Au3Rb2FrP2 [No. 166] / r2SCAN+rVV10 / mean Bader basin volume (Fr) 40.9 Å³ / mean Bader basin volume (Rb) 26.7 Å³ / mean Bader basin volume (Au) 27.0 Å³ / mean Bader basin volume (P) 29.2 Å³
Ca3BN3 [No. 176] / r2SCAN meta-GGA / mean Bader basin volume (Ca) 13.3 Å³ / mean Bader basin volume (B) 3.0 Å³ / mean Bader basin volume (N) 18.6 Å³
Ni4GdAs2 [No. 136] / r2SCAN meta-GGA / mean Bader basin volume (Gd) 15.8 Å³ / mean Bader basin volume (Ni) 11.9 Å³ / mean Bader basin volume (As) 17.3 Å³
Ga2Co2La2N [No. 12] / r2SCAN meta-GGA / mean Bader basin volume (La) 22.1 Å³ / mean Bader basin volume (Co) 15.1 Å³ / mean Bader basin volume (Ga) 21.3 Å³ / mean Bader basin volume (N) 12.5 Å³
Pd2PtBi [Pmma] / r2SCAN meta-GGA / mean Bader basin volume (Pd) 16.4 Å³ / mean Bader basin volume (Pt) 18.8 Å³ / mean Bader basin volume (Bi) 18.3 Å³
C18H17BrN2O2 [P21] / r2SCAN+rVV10 / mean Bader basin volume (C) 9.8 Å³ / mean Bader basin volume (H) 6.0 Å³ / mean Bader basin volume (O) 17.3 Å³ / mean Bader basin volume (N) 12.1 Å³ / mean Bader basin volume (Br) 35.6 Å³
Ti2NpTl3Te6 [No. 12] / r2SCAN+rVV10 / mean Bader basin volume (Tl) 31.1 Å³ / mean Bader basin volume (Np) 23.5 Å³ / mean Bader basin volume (Ti) 12.6 Å³ / mean Bader basin volume (Te) 39.0 Å³
VGe2 [No. 180] / r2SCAN meta-GGA / mean Bader basin volume (V) 10.7 Å³ / mean Bader basin volume (Ge) 16.3 Å³
Y2GeWO8 [No. 82] / r2SCAN meta-GGA / mean Bader basin volume (Y) 11.8 Å³ / mean Bader basin volume (Ge) 7.2 Å³ / mean Bader basin volume (W) 9.5 Å³ / mean Bader basin volume (O) 12.9 Å³
V4CP2N [No. 164] / r2SCAN meta-GGA / mean Bader basin volume (V) 8.3 Å³ / mean Bader basin volume (C) 10.9 Å³ / mean Bader basin volume (P) 16.8 Å³ / mean Bader basin volume (N) 10.1 Å³
LaK3Sb2Te6 [No. 12] / r2SCAN+rVV10 / mean Bader basin volume (K) 22.8 Å³ / mean Bader basin volume (La) 23.9 Å³ / mean Bader basin volume (Sb) 25.5 Å³ / mean Bader basin volume (Te) 48.7 Å³
Co12Sc2Si7 [No. 174] / r2SCAN meta-GGA / mean Bader basin volume (Sc) 10.3 Å³ / mean Bader basin volume (Co) 12.2 Å³ / mean Bader basin volume (Si) 11.7 Å³
ordered Mg0.75Zn0.25 [No. 63] / r2SCAN meta-GGA / mean Bader basin volume (Mg) 10.6 Å³ / mean Bader basin volume (Zn) 44.4 Å³
AlAg2Mg [No. 225] / r2SCAN meta-GGA / mean Bader basin volume (Mg) 5.7 Å³ / mean Bader basin volume (Ag) 24.1 Å³ / mean Bader basin volume (Al) 13.5 Å³
NbTaS [No. 129] / r2SCAN meta-GGA / mean Bader basin volume (Ta) 17.1 Å³ / mean Bader basin volume (Nb) 15.1 Å³ / mean Bader basin volume (S) 19.7 Å³
AlInZnS4 [No. 82] / r2SCAN meta-GGA / mean Bader basin volume (Zn) 13.3 Å³ / mean Bader basin volume (In) 18.6 Å³ / mean Bader basin volume (Al) 5.2 Å³ / mean Bader basin volume (S) 30.5 Å³
Fe4MnHf [No. 216] / r2SCAN meta-GGA / mean Bader basin volume (Hf) 13.5 Å³ / mean Bader basin volume (Mn) 13.2 Å³ / mean Bader basin volume (Fe) 13.4 Å³
Zr2AsTe [P63/mmc] / r2SCAN meta-GGA / mean Bader basin volume (Zr) 15.5 Å³ / mean Bader basin volume (As) 26.1 Å³ / mean Bader basin volume (Te) 33.9 Å³
LiMnC2O6 [No. 2] / r2SCAN+U / mean Bader basin volume (Li) 3.2 Å³ / mean Bader basin volume (Mn) 8.0 Å³ / mean Bader basin volume (C) 2.9 Å³ / mean Bader basin volume (O) 12.7 Å³
Cr2BaS3 [No. 63] / r2SCAN meta-GGA / mean Bader basin volume (Ba) 27.8 Å³ / mean Bader basin volume (Cr) 11.8 Å³ / mean Bader basin volume (S) 28.2 Å³
BeCeRbSe3 [No. 11] / r2SCAN+rVV10 / mean Bader basin volume (Rb) 28.1 Å³ / mean Bader basin volume (Ce) 21.1 Å³ / mean Bader basin volume (Be) 2.7 Å³ / mean Bader basin volume (Se) 39.9 Å³
phenakite-type Li2SeO4 / r2SCAN meta-GGA / mean Bader basin volume (Li) 3.1 Å³ / mean Bader basin volume (Se) 8.1 Å³ / mean Bader basin volume (O) 17.5 Å³
Zn2Fr6O5 [No. 8] / r2SCAN+rVV10 / mean Bader basin volume (Fr) 37.8 Å³ / mean Bader basin volume (Zn) 15.4 Å³ / mean Bader basin volume (O) 18.0 Å³
Al3YO6 [No. 15] / r2SCAN meta-GGA / mean Bader basin volume (Y) 12.0 Å³ / mean Bader basin volume (Al) 3.4 Å³ / mean Bader basin volume (O) 14.1 Å³
Pd4VTa [No. 47] / r2SCAN meta-GGA / mean Bader basin volume (Ta) 13.4 Å³ / mean Bader basin volume (V) 10.7 Å³ / mean Bader basin volume (Pd) 16.5 Å³
RbTcO3 [P-1] / r2SCAN meta-GGA / mean Bader basin volume (Rb) 27.2 Å³ / mean Bader basin volume (Tc) 11.3 Å³ / mean Bader basin volume (O) 17.4 Å³
Ru4ScGe3 [No. 139] / r2SCAN meta-GGA / mean Bader basin volume (Sc) 9.1 Å³ / mean Bader basin volume (Ru) 16.2 Å³ / mean Bader basin volume (Ge) 12.8 Å³
Ti2AuZn [P4/mmm] / r2SCAN meta-GGA / mean Bader basin volume (Ti) 11.6 Å³ / mean Bader basin volume (Au) 24.8 Å³ / mean Bader basin volume (Zn) 16.5 Å³
SnCs2Br4Cl2 [No. 12] / r2SCAN+rVV10 / mean Bader basin volume (Cs) 37.4 Å³ / mean Bader basin volume (Sn) 13.8 Å³ / mean Bader basin volume (Br) 36.6 Å³ / mean Bader basin volume (Cl) 32.1 Å³
C20H14Cl6Hg3N4 [P-1] / r2SCAN+rVV10 / mean Bader basin volume (Hg) 21.8 Å³ / mean Bader basin volume (C) 10.4 Å³ / mean Bader basin volume (N) 13.5 Å³ / mean Bader basin volume (H) 6.6 Å³ / mean Bader basin volume (Cl) 31.3 Å³
MgZr [P4/nmm] / r2SCAN meta-GGA / mean Bader basin volume (Mg) 18.6 Å³ / mean Bader basin volume (Zr) 27.2 Å³
TlS3Br [No. 2] / r2SCAN+rVV10 / mean Bader basin volume (Tl) 30.9 Å³ / mean Bader basin volume (S) 25.4 Å³ / mean Bader basin volume (Br) 35.5 Å³